First-principles data

wurtzite GaN (space group P6₃mc), Cd substituting for Ga, charge 0, spin 1/2, about Cs symmetry, nucleus: Ga with 4 N at 1.93 to 1.94 Å, 1.94 Å from the atom with the most spin, mean of 2 alike by DD-PBE0 on HSE06 geometries (remark: the isotropic part lacks core polarization) → isotropic hyperfine parameter a(⁶⁹Ga) -85.3 MHz, axial hyperfine coupling constant b of ⁶⁹Ga (with A∥ = a + 2b) 1.72 MHz